DFT results

## La2Zr2As2O3 (I4/mmm, #139)
r2SCAN results
magnetic moment per atom: 0.00 Bohr magnetons per atom

## CsCoO2 (P2_12_12_1, #19)
r²SCAN+U results
magnetic moment per atom: 0.00 Bohr magnetons per atom